Computed values

[DFT (PBEsol)] VNbCN (C2/m): enthalpy of formation = -0.90 eV/atom
[rVV10] C4H10S (P1): directionally averaged hole effective mass (harmonic mean) = 4.040 m_0